Formula	System	Theory	Remark	Thermodynamically stable charge state for all Fermi levels in the gap of amorphous InGaZnO₄ [e]
V_O–F complex near the a-SiO₂/a-InGaZnO₄ interface, model 2	in the amorphous InGaZnO₄, 6.4 Å away from interface 2	HISS	one site in one model; shallow levels aren't counted	1
interstitial hydrogen near the interface between amorphous Al₂O₃ and the underlying amorphous InGaZnO₄	host a-Al₂O₃, depth from interface 2: 5.2 Å, bonded neighbors: 1 O at q = +1, 3 Al at q = -1	r2SCAN meta-GGA	one site in one model; shallow levels aren't counted	1